Simulation summary

HISS predicts that the (101) face of Sc₃Ru₂Al (space group P4/mmm) (film thickness 9.2 Å) has a work function of 3.53 eV.